DFT results

L12 TiCo3 [Pm-3m], +0.75% uniaxial strain along [111]
functional: PET-OMat-S (machine-learned potential)
energy relative to the unstrained cell: 0.628 meV/atom
uniaxial stress, positive in tension: 2.343 GPa

Cu₆Ni [C2/m], +1.5% uniaxial strain along [010]
functional: SevenNet-l3i5 (machine-learned potential)
energy relative to the unstrained cell: 0.892 meV/atom
uniaxial stress, positive in tension: 1.594 GPa

ZrSi2 [Cmcm], +2.25% uniaxial strain along [100], other dimensions held
functional: r2SCAN
energy relative to the unstrained cell: 6.383 meV/atom
uniaxial stress, positive in tension: 5.337 GPa

beta-MoGe₂ [I4/mmm], +1.2% biaxial strain in the (100) plane
functional: PET-OMat-S (machine-learned potential)
energy relative to the unstrained cell: 4.032 meV/atom
mean in-plane stress, positive in tension: 3.455 GPa

HfAg₂Rb₂Te₄ [C2/m], +2% biaxial strain in the (001) plane, other dimensions held
functional: PBEsol
energy relative to the unstrained cell: 5.394 meV/atom
mean in-plane stress, positive in tension: 1.363 GPa

SnPt₂U [P6₃/mmc], +0.8% biaxial strain in the (0001) plane
functional: r2SCAN
remark: doubtful
energy relative to the unstrained cell: 1.121 meV/atom
mean in-plane stress, positive in tension: 1.121 GPa

AuTi₄C₂As [P6̄m2], +3% uniaxial strain along [11-20]
functional: PET-OMat-S (machine-learned potential)
energy relative to the unstrained cell: 6.020 meV/atom
uniaxial stress, positive in tension: 4.801 GPa

β-WB, -0.8% uniaxial strain along [010]
functional: PET-OMat-S (machine-learned potential)
energy relative to the unstrained cell: 0.857 meV/atom
uniaxial stress, positive in tension: -3.104 GPa

CrF6 [R-3], +0.75% biaxial strain in the (11-20) plane
functional: rev-vdW-DF2
energy relative to the unstrained cell: -0.346 meV/atom
mean in-plane stress, positive in tension: 0.192 GPa

AlGa₅N₃As₃ [P3m1], +2.4% biaxial strain in the (0001) plane, other dimensions held
functional: PET-MAD-S 1.6 (machine-learned potential)
energy relative to the unstrained cell: 12.63 meV/atom
mean in-plane stress, positive in tension: 4.829 GPa

HgZnCd₄Se₅Te [Cm], +3% uniaxial strain along [001]
functional: PET-OMat-S (machine-learned potential)
energy relative to the unstrained cell: 3.360 meV/atom
uniaxial stress, positive in tension: 1.214 GPa

Sc4N2Te3 [Pnma], -1.5% uniaxial strain along [100]
functional: PBEsol
energy relative to the unstrained cell: 1.271 meV/atom
uniaxial stress, positive in tension: -1.232 GPa